Calculated properties

Task: estimate the LDA (CP2K, unrelaxed, basis: double-ζ polarised) result for a Σ11(113) copper grain boundary containing interstitial carbon at position 1 in a 2-fold supercell.
Answer: specific resistance 0.4897 fΩ m²

Q: What does LDA (SIESTA, on a learned potential's structure, single-ζ) give for the Σ19(116) GB of Mo with S_i (site 1) + S_i (site 3)?
A: The specific resistance is 1.087 fΩ m².

Task: estimate the r2SCAN (CP2K, on a learned potential's structure) result for a Σ27(115) CSL boundary in elemental Cu.
Answer: specific resistance 0.07878 fΩ m²

Task: estimate the r2SCAN (our DFT code, on a learned potential's structure) result for the molybdenum Σ5(310) boundary with an interstitial oxygen impurity at site #1.
Answer: specific resistance 1.000 fΩ m²

Q: What does r2SCAN (our DFT code, on a learned potential's structure) give for a Σ13(510) grain boundary in Mo (second structure) with vacancies at both the loose site and the tight site?
A: The specific resistance is 0.8012 fΩ m².

Task: estimate the r2SCAN (our DFT code, on a learned potential's structure) result for a Σ5(310) grain boundary in Cu with S for its tight atom.
Answer: specific resistance 0.7978 fΩ m²

Task: estimate the LDA (CP2K, on a learned potential's structure) result for a (10-14) grain boundary in Ru (structure 2) with a vacancy at the tight site.
Answer: specific resistance 0.6292 fΩ m²

Task: estimate the LDA (CP2K, unrelaxed, minimal basis) result for a (10-12) grain boundary in Ru with O in hole 1.
Answer: specific resistance 0.5515 fΩ m²